First-principles data

| crystal | space group | case | functional | V/N [A^3/atom] |
|---|---|---|---|---|
| molybdenum tungsten nitride MoW2N3 | No. 139 | - | PBE | 10 |
| WMoSe2Te2 | P-6m2 | +0.5% biaxial strain in the (0001) plane | r²SCAN+D3(BJ) | 23 |
| Zr2Br3Cl5 | P1 | -1% biaxial strain in the (001) plane | PET-MAD-S 1.6+D3(BJ) (machine-learned potential) | 29 |
| yttrium magnesium silicide YMg3Si2 | No. 191 | at 1 gigapascals | PBE | 20 |